Relaxed structures from a DFT study of the gas-phase protolysis MoO2(acac)2 + H2O2 → MoO2(acac)(OOH) + Hacac; Hacac: acetylacetone (enol), acac: acetylacetonate

They can include metastable forms and fragments. Learned potentials proposed many of the starting structures.

A free molecule (5 C, 8 H, 1 Mo and 6 O atoms, singlet), relaxed in ωB97X-D3(BJ):
20
pbc="F F F"
Mo 1.254 0.124 1.811
C -2.701 -0.921 -0.039
H -3.281 -0.126 0.454
H -2.826 -1.834 0.563
H -3.086 -1.089 -1.053
C -1.248 -0.532 -0.031
O -0.732 -0.329 1.104
C -0.529 -0.408 -1.242
H -1.033 -0.611 -2.186
C 0.801 -0.015 -1.256
C 1.567 0.126 -2.54
H 2.441 -0.543 -2.508
H 0.952 -0.112 -3.418
H 1.947 1.156 -2.62
O 1.484 0.273 -0.199
O 2.57 1.137 2.04
O 1.753 -1.42 2.19
O 0.196 0.693 3.334
O -0.077 1.901 2.595
H 0.546 2.53 3.001

The reactants' complex (10 C, 16 H, 1 Mo and 8 O atoms, singlet), relaxed in ωB97X-D3(BJ):
35
pbc="F F F"
Mo -1.492 0.603 0.861
C 0.67 -1.814 -2.335
H 0.07 -1.428 -3.176
H 0.85 -2.887 -2.481
H 1.622 -1.265 -2.324
C -0.097 -1.525 -1.074
O -0.086 -0.335 -0.656
C -0.797 -2.578 -0.422
H -0.736 -3.576 -0.853
C -1.496 -2.425 0.761
C -2.136 -3.598 1.448
H -1.73 -3.68 2.468
H -3.217 -3.411 1.54
H -1.969 -4.538 0.905
O -1.658 -1.304 1.394
C 0.863 3.861 -0.718
H 0.519 3.62 -1.737
H 0.226 4.678 -0.345
H 1.911 4.187 -0.739
C 0.661 2.652 0.148
O -0.563 2.242 0.196
C 1.711 2.053 0.827
H 2.708 2.479 0.724
C 1.52 0.963 1.713
C 2.68 0.43 2.513
H 2.81 -0.638 2.278
H 2.434 0.501 3.583
H 3.615 0.969 2.312
O 0.409 0.396 1.897
O -2.639 0.603 -0.37
O -2.266 1.245 2.188
O -1.608 0.517 -3.138
H -2.208 0.705 -2.391
O -0.508 1.386 -2.865
H -0.07 0.912 -2.133
